Ni5GeSi (P4/mmm), neutral Ge vacancy, 28-atom cell; PBEsol; density of states N(E) averaged over approximately E$_{F}$ ± 0.4 eV 1.091 states/eV per atom
tetragonal Sr$_{2}$CuCrO$_{3}$S(1 0 0) (P4/nmm, tetragonal), 3.9 Å thin film; r2SCAN; total magnetic moment per atom 0.4 μB/atom
monoclinic cadmium zinc selenide (Cd$_{3}$ZnSe$_{4}$) (Pm, monoclinic), Sb substitutional on Cd ($\mathrm{Sb_{Cd}}$) (site 1 of 3), on 1 of 12 sublattice sites; PBEsol; theoretical widest band gap in the vicinity of the Fermi level 0.893 eV; theoretical gap between the highest occupied and lowest unoccupied levels 0.000 eV
orthorhombic BaCaCdPAs (Cmc2$_{1}$, orthorhombic); HSE06; theoretical electronic band gap 1.5 eV
scheelite lanthanum orthoniobate, Re substitutional on Nb ($\mathrm{Re_{Nb}}$), on 1 of 8 sublattice sites; r2SCAN (remark: doubtful); substitutional energy 5.6 eV
tetragonal Nb$_{2}$Pd intermetallic (I4/mcm, tetragonal), (1 0 1) face, 9.9 Å thin film; r2SCAN; specific surface energy 2.2 J/m^2
B1 cadmium monoxide, As substitutional on O ($\mathrm{As_{O}}$), 12.5% As doping; WC; density of states N(E) averaged over approximately E$_{F}$ ± 0.4 eV 0.279 states/eV per atom
tetragonal RhIn$_{4}$ intermetallic (P4/mmm, tetragonal); LDA (remark: doubtful: it includes the strain energy of another functional's geometry); heat of formation -0.2 eV per atom
orthorhombic lutetium aluminum silicide (LuAlSi) (Cmcm, orthorhombic); HSE06 (remark: doubtful: it includes the strain energy of another functional's geometry); heat of formation -0.6 eV per atom
Co2AlGe2 (P-3m1), (0001) surface, 9.4 Å film; r2SCAN; WF 4.8 eV
1T-vanadium(IV) selenide, Cd substitutional on vanadium ($\mathrm{Cd_{V}}$), on 1 of 9 sublattice sites; LDA; density of states N(E) averaged over approximately E$_{F}$ ± 0.4 eV 0.731 states/eV per atom; maximum atom-resolved spin moment 0.000 Bohr magnetons
trigonal W$_{3}$CrCN$_{3}$ (P3m1, trigonal); vdW-DF-cx; density of states N(E) averaged over approximately E$_{F}$ ± 0.4 eV 0.528 states/eV per atom